tin selenide (SnSe3) [#11] was studied in r²SCAN+rVV10, where its heat of formation equals -0.18 eV per atom.